DFT results

Y2RuInC (P4/mmm); DFT-r2SCAN; volume per atom 20 Å³ per atom
2H-chromium disulfide (P6_3/mmc); r2SCAN+rVV10; V_zz(Cr) -5.02 ×10²¹ V/m²; η_Q(Cr) 0.74; Cr quadrupolar coupling magnitude 18.2 MHz; highest Cr NQR frequency 9.89 MHz; V_zz(S) -6.18 ×10²¹ V/m²; η_Q(S) 0.07